Calculated properties

LaZnAl (Imm2), (100) surface, 9.2 Å film
functional: HSEsol+SOC
calculated band gap Eg: 0.0 eV

tetragonal Ti3Te2 (I4/mmm, No. 139)
functional: HSE06+D3(BJ)
calculated band gap Eg: 0.0 eV